First-principles data

Crystal  Space group  System  Functional  Remark  Result
rhombohedral Ni3Si4 (nickel silicide)  R-3m  (11-20) surface plane, 7.2 Å thick  HSE06  doubtful: it includes the strain energy of another functional's geometry  surface energy γ 1.81 J/m2
monoclinic Sn3S2Se4  C2/m  ultrathin sheet, 1-layer-thick film  HSE06@PBE  -  theoretical direct band gap 1.618 eV
InSb2S4F  -  arsenic-for-antimony substitution (As_Sb) (5-fold site) in a sheet, 1 out of 8  SevenNet-l3i5 (machine-learned potential)  -  energy of substitution 0.24 eV
tetragonal Cr-Mn-Co compound CrMn2Co  P4/mmm  -  r2SCAN  doubtful: it includes the strain energy of another functional's geometry  E_f -0.10 eV atom⁻¹